Computed values

LaAcRh4 (space group No. 216)
functional: DFT (r2SCAN)
partial DOS of La 5d states at E_F per eV and La atom: 0.20
partial DOS of La 4f states at E_F per eV and La atom: 0.032
partial DOS of Ac 6d states at E_F per eV and Ac atom: 0.19
partial DOS of Ac 5f states at E_F per eV and Ac atom: 0.053
partial DOS of Rh 4d states at E_F per eV and Rh atom: 0.45

Yb2Fe3Si5 (space group No. 128)
functional: DFT (r2SCAN)
partial DOS of Yb 5d states at E_F per eV and Yb atom: 0.29
partial DOS of Yb 4f states at E_F per eV and Yb atom: 0.92
partial DOS of Fe 3d states at E_F per eV and Fe atom: 0.78
partial DOS of Si 3p states at E_F per eV and Si atom: 0.13

Ba2ScMg3Sn4 (space group No. 115)
functional: DFT (r2SCAN)
partial DOS of Ba 5d states at E_F per eV and Ba atom: 0.32
partial DOS of Sc 3d states at E_F per eV and Sc atom: 0.81
partial DOS of Sn 5s states at E_F per eV and Sn atom: 0.031
partial DOS of Sn 5p states at E_F per eV and Sn atom: 0.19

HoGa3 (space group No. 166)
functional: DFT (r2SCAN)
partial DOS of Ho 5d states at E_F per eV and Ho atom: 0.40
partial DOS of Ga 4s states at E_F per eV and Ga atom: 0.072
partial DOS of Ga 4p states at E_F per eV and Ga atom: 0.22

VRuRhZn (space group No. 216)
functional: DFT (r2SCAN)
partial DOS of V 3d states at E_F per eV and V atom: 0.29
partial DOS of Ru 4d states at E_F per eV and Ru atom: 0.085
partial DOS of Rh 4d states at E_F per eV and Rh atom: 0.090
partial DOS of Zn 3d states at E_F per eV and Zn atom: 0.005

NiIr4 (space group R-3m)
functional: DFT (r2SCAN)
partial DOS of Ni 3d states at E_F per eV and Ni atom: 1.33
partial DOS of Ir 5d states at E_F per eV and Ir atom: 0.89

SrZnGa2Sn (space group No. 44)
functional: DFT (r2SCAN)
partial DOS of Sr 4d states at E_F per eV and Sr atom: 0.16
partial DOS of Zn 3d states at E_F per eV and Zn atom: 0.005
partial DOS of Ga 4s states at E_F per eV and Ga atom: 0.035
partial DOS of Ga 4p states at E_F per eV and Ga atom: 0.20
partial DOS of Sn 5s states at E_F per eV and Sn atom: 0.041
partial DOS of Sn 5p states at E_F per eV and Sn atom: 0.16

EuMnH5 (space group Pnma)
functional: DFT (r2SCAN)
partial DOS of Eu 5d states at E_F per eV and Eu atom: 0.074
partial DOS of Eu 4f states at E_F per eV and Eu atom: 0.44
partial DOS of Mn 3d states at E_F per eV and Mn atom: 0.41
partial DOS of H 1s states at E_F per eV and H atom: 0.008